Computed values

gas-phase reaction SiMe2(NMe2)2 + H2O → SiMe2(NMe2)(OH) + HNMe2 by transition-state theory on PBE0-D3(BJ) (remark: not checked against measurements; the barrier from the reactants' complex may be much higher) => log10 k_eff (s⁻¹) per molecule at 100 Pa co-reactant pressure and 200 °C -7.4, log10 k_eff (s⁻¹) per molecule at 100 Pa co-reactant pressure and 300 °C -5.7, log10 k_eff (s⁻¹) per molecule at 100 Pa co-reactant pressure and 400 °C -4.6
P at the Σ7 (0001) twist grain boundary in hcp Ru, replacing Ru at the most compressed boundary site, coverage of one solute atom per 1.33 nm² by r²SCAN (remark: this method missed its lab check) => E_seg relative to a substitutional site in bulk Ru (negative if bound) -0.25 eV
reactant-side complex (gas-phase ligand exchange, NbBr₅ + SiH₃N(CH₃)₂ → Nb(N(CH₃)₂)Br₄ + SiH₃Br), spin singlet by ωB97X-D3(BJ) => length of the Nb–Br bond that is cleaved in the reaction 2.48 Å, niobium-bromine bond order from Mayer analysis for the bond that the reaction breaks 1.12, length of the Si–N bond that is cleaved in the reaction 1.80 Å, silicon-nitrogen bond order from Mayer analysis for the bond that the reaction breaks 0.86, separation of the niobium and nitrogen atoms between which the reaction forms a bond 2.47 Å, bond order (Mayer) of the Nb–N bond formed on going from reactants to products 0.34
CHC(O)CCO adsorbed on Ir(211) by rev-vdW-DF2 (remark: this method missed its lab check) => reaction energy to form it from the gases CH₄, H₂O and H₂ 5.13 eV
isolated Pd⁰–Cd⁰ atom pair, lowest-energy electronic solution found, vs. two non-interacting atoms by scalar-relativistic Hartree-Fock (remark: not checked against measurements) => interatomic potential at 2.4 Å 0.129 eV
GaAl7N8 (Cm), Sn on Ga's site, an ordered alloy by HSE06 => distance between Sn and its nearest neighbor N in the -1 charge state 2.13 Å, off-center displacement of Sn (charge state -1) 0.07 Å
pristine Co(0001), reaction [C2H3O2]* + HfCl4 → Cl* + [C2H3O2]HfCl3* at a full inhibitor layer of acetic acid (bound by AcOH → C2H3O2* + ½ H2; 6.8 per nm²), 1.47 nm² periodic slab model by r²SCAN+rVV10 (remark: not checked against measurements; the top may be a constrained point on the way into the layer) => ΔE‡ relative to the separated reactants -0.16 eV
anatase (titanium dioxide), Y–F complex (YTi–FO), charge state 0 by r²SCAN (remark: such values missed their lab check) => initial-state contribution to the O 1s XPS binding-energy shift from the pristine crystal, averaged over 2 atoms 2.1 Å from the defect centre -0.14 eV, initial-state contribution to the O 1s XPS binding-energy shift from the pristine crystal, averaged over 2 atoms 2.7 Å from the defect centre -0.26 eV, initial-state contribution to the O 1s XPS binding-energy shift from the pristine crystal, averaged over 3 atoms 3.1 Å from the defect centre 0.03 eV, initial-state shift in O 1s core-electron binding energy (ΔCEBE) from its perfect-crystal value, for a single atom 3.2 Å from the defect center 0.05 eV, initial-state shift in O 1s core-electron binding energy (ΔCEBE) from its perfect-crystal value, for a single atom 3.4 Å from the defect center -0.31 eV, initial-state contribution to the O 1s XPS binding-energy shift from the pristine crystal, averaged over 2 atoms 3.8 Å from the defect centre -0.01 eV
ruthenium aluminide (Pm-3m, cubic), Cr substituting for Ru at the (112) antiphase boundary, shift vector 1/2[11-1], laterally offset from the ideal fault structure by PBEsol on r²SCAN geometries (remark: not checked against measurements; this method finds another magnetic state) => segregation energy at the site closest to the fault plane (negative = bound) -0.807 eV
polar orthorhombic (Pca21) ZrO₂ with Ba on 3.12% of the cation sites and compensating vacancies on 1.56% of the O sites, (001) layer under equibiaxial strain of -2%, one Zr₃₁BaO₆₃ special quasi-random cell, domain-wall-free switching through Pbcm with oxygen displaced across the cation layers by r²SCAN+rVV10 => cell volume per cation at the saddle point 33.10 Å3, calculated electronic band gap (at the transition state) 3.89 eV
rock-salt MgO with 6 Be for Mg in 16 formula units, one quasi-random cell, stress-free, space group P1 by r²SCAN+rVV10 (remark: not checked against measurements; the rock-salt cell is probably only metastable; the rock-salt cell is far from its ideal form) => normalized projection of the VBM onto O atoms 0.96, fractional contribution of oxygen to the conduction band edge 0.54, fractional contribution of magnesium to the conduction band edge 0.30, fractional contribution of beryllium to the conduction band edge 0.16
In-substituted AlN in the rocksalt structure (In cation-site fraction 41.7%), 0 GPa, Al₂₈In₂₀N₄₈ quasirandom supercell, single configuration by PBEsol (remark: the same calculation in r2SCAN+rVV10 missed its lab check) => E − Ewz 488.7 meV per formula unit
bimolecular gas-phase insertion step SiCl₂ + AlCl₃ → Al(SiCl₃)Cl₂ by ωB97M-V//ωB97X-D3(BJ) => enthalpy of reaction at 298 K -74.7 kJ mol⁻¹, Gibbs free energy of reaction at 100 °C and 1 bar -14.5 kJ mol⁻¹, Gibbs free energy of reaction at 200 °C and 1 bar 2.8 kJ mol⁻¹, Gibbs free energy of reaction at 300 °C and 1 bar 20.1 kJ mol⁻¹, Gibbs free energy of reaction at 400 °C and 1 bar 37.3 kJ mol⁻¹
amorphous SiO₂ (OH/Si = 1/6, modeled as Si₃₆O₇₅H₆), one Ar atom, at rest in the lowest-energy site of one cell, centered 3.19 Å from the nearest atom of the pristine glass, shortest contact Ar–O 3.23 Å by r²SCAN+rVV10 (remark: the glass is a bond-switching model) => ω_harm of the guest (highest mode, fixed host) 100 cm^-1, rigid-host harmonic frequency ω of guest mode 2 (in descending order of frequency) 80 cm^-1, 3rd highest harmonic frequency of the guest (host atoms fixed) 30 cm^-1
aluminum nitride (P6₃mc, hexagonal), recoil event initiated on the nitrogen sublattice, wurtzite, coordinated by 4 Al, 192-atom supercell at 0 K, recoil direction about 3° from [000-1] and 3° from the direction to a bonded neighbor, impact parameter 0.1 Å with the Al atom 1.9 Å ahead, single trajectory at a recoil energy of 117 eV by r²SCAN molecular dynamics => PKA kinetic energy at t = 292.4 fs 0.33 eV, PKA kinetic energy at t = 437.7 fs 0.46 eV
ordered Hf₀.₅Zr₀.₅O₂ (Pc, monoclinic), O–H complex (Oᵢ–Hᵢ), polar orthorhombic phase, Hf and Zr in alternate (001) planes, charge 0, spin 1/2, about C1 symmetry, nucleus: Zr with 7 O at 2.10 to 2.24 Å, 3.6 Å from the atom with the most spin by r²SCAN on HSE06 geometries (remark: this charge is never the stable one; the isotropic part lacks core polarization; in a test radical the isotropic part was over 25% off the all-electron value) => axial hyperfine parameter b of ⁹¹Zr (defined by A∥ = a + 2b) -0.91 MHz
gas-phase ion-pair formation e⁻ + ZrF(NMe2) → ZrF⁺ + NMe2⁻ + e⁻ by ωB97M-V//ωB97X-D3(BJ) (remark: not checked against measurements; a ground state's spin is unsure) => Eth (thermochemical, 0 K) 9.97 eV
non-crystalline In–Ga–Zn oxide with [In]:[Ga]:[Zn] = 1:1:2, 12 O atoms (those within 4 Å of the defect) at interstitial H (charge -1; as H on metal; nearest metals Zn at 1.7 Å, Zn at 1.7 Å, Zn at 2.7 Å, In at 2.9 Å and Zn at 3.0 Å) by r²SCAN (remark: not checked against measurements; a learned potential made the glass; usually not the lowest form at this charge; without the cell's charged background, about 0.2 eV higher per unit of positive charge) => average O 1s XPS binding-energy shift (initial-state approximation, referenced to the same atoms without the defect) 0.01 eV
the reaction ScCl* → Sc* + Cl* on Sc/Si-terminated ScSi(010) (axes c < a < b) by optB88-vdW//rev-vdW-DF2 (remark: the same calculation in rev-vdW-DF2 missed its lab check; the program warned about an electronic state) => energy barrier for the surface reaction from the adsorbed initial state 0.74 eV
gaseous Hf(vinyl)Cl2, name: dichloro(vinyl)hafnium by ωB97M-V//ωB97X-D3(BJ) (remark: not checked against measurements) => ionization energy (adiabatic) 6.92 eV
aluminum-doped ZrO₂, monoclinic P21/c polymorph, 6.25% cation-site substitution, 1.56% of O sites vacant as compensation, on a (001) polar-phase template at +1% epitaxial strain, in its own energetically favored orientation, one Zr₃₀Al₂O₆₃ quasirandom configuration by r²SCAN+rVV10 (remark: not checked against measurements) => mean static dielectric constant at fixed strain 18.8, clamped out-of-plane static permittivity, with the long and twofold axes both in the film plane 21.6, orientationally averaged ε∞ 4.74, smallest principal component of the clamped static dielectric tensor 15.8, intermediate principal value of the clamped static dielectric tensor 18.8, largest principal static dielectric constant at fixed strain 21.8
Zr4Al3 (P6/mmm), interstitial Al, Al-Al dumbbell on Al's site, oriented about ⟨112⟩ by PBEsol + dilute-defect thermodynamics with r²SCAN vibrations (remark: not checked against measurements) => base-10 logarithm of the equilibrium number of defects per lattice site at 400 °C in the stoichiometric compound -28.8, log₁₀ of the thermal-equilibrium defect concentration per lattice site at 400 °C for an 0.2 at.% Al excess -24.9, log₁₀ of the thermal-equilibrium defect concentration per lattice site at 400 °C for an 0.2 at.% Zr excess -32.8
Si₄O₅N₂ on (001)-oriented Si, Si atom (bonded to 4 Si at 2.40 to 2.50 Å; 1.9 Å into the Si from the interface) in a stack by HSE06 ΔSCF (remark: atoms' shifts narrowly missed their lab check; one small model of the interface; the frozen core made Si's shifts 12% too large in test molecules) => silicon 2p binding energy minus its average over the interior of the Si layer 0.36 eV
Ru_6 cluster on the clean W-terminated WC(0001) surface, lowest-energy structure found, unreacted with the surface by RPBE (remark: the same calculation in r2SCAN+rVV10 missed its lab check) => cluster binding energy per atom vs. separated adatoms on the surface (positive = bound) 0.34 eV, reaction energy for cluster(N) → cluster(N−1) + isolated adatom, all adsorbed 0.87 eV, formation energy per atom relative to the bulk metal 0.10 eV, average binding energy per atom of the supported cluster, free-atom reference (positive = bound) 5.88 eV, energy required to break up into separate 3- and 3-atom clusters on the surface 1.19 eV